First-principles data

Compound  Space group  Case  Method  Remark  Result
Ti3In  Fm-3m  (110) surface, 4.6 Å film  AM05  doubtful: the cells may differ in a second way, such as a distortion that only some of them made, so their differences needn't come from the stated change  magnetic moment 0.00 μB per atom
Au2In intermetallic  I4/mcm  (101) facet, film 13.6 angstroms in thickness  LDA  doubtful: it includes the strain energy of another functional's geometry  surface energy 1.02 J/m²
CsYMnBr6  P312  -  r²SCAN+rVV10  -  largest spin moment on one atom 4.608 μB
Se2F  P1  Cl on the Se site (site 4 of 4), Cl doping level: 6.25%  HISS  doubtful  calculated widest gap near the Fermi level 1.107 eV
strontium hafnium oxide  R-3c  Sb on the Hf site, 1 out of 6  PBEsol  -  substitution energy 7.50 eV
HgTeSe2  C2/m  sheet, 2-layer slab  HSE06+D3  -  cleavage energy 0.38 J/m²
germanium  -  Br at a substitutional site, 1 out of 54  r²SCAN  -  lattice constant a 5.714 Å; mean distance from the doped site to its 4 nearest neighbours 2.779 Å; change in volume per atom 2.128 %
Hf4Bi7Sb  I-42m  -  r²SCAN+SOC  -  volume 26.6 Å³ per atom
U2SbN2  I4/mmm  (100) surface, 5.7 Å film  PBEsol  -  surface energy 1.64 J/m²
Li5CuSb2S8  P1  -  HSE06  -  calculated band gap 2.36 eV
barium lutetium oxide (Ba3Lu2O6)  I4/mmm  (101) facet, film 8.4 angstroms in thickness  EV93  -  electron affinity 1.50 eV
MgY3Co8  R3m  neutral Y vacancy (next to 12 Co and 4 Y), 36-atom cell  r²SCAN  -  density of states within about 0.4 eV of the Fermi level 0.764 states/eV per atom; spin polarisation near the Fermi level -53.72 %; net spin moment of the cell 31.69 μB; largest spin moment on one atom 1.849 μB
titanium platinum nickel germanide (Ti2PtNiGe2)  P-4m2  As on the Ge site, 1 out of 8  PBEsol  -  calculated widest gap near the Fermi level 0.339 eV; calculated gap between filled and empty levels 0.000 eV
iron cobalt boride (Fe2CoB2)  P4/mbm  (101) facet, film 3.8 angstroms in thickness  r²SCAN  -  magnetic moment 1.38 μB per atom
NiAs-type titanium(II) selenide  P63/mmc  Ir on the Ti site, 1 out of 18  PBEsol  -  substitution energy 3.55 eV
Co3CuAl4 intermetallic  P4/mmm  -  HSE06  doubtful: it includes the strain energy of another functional's geometry  formation energy -0.39 eV per atom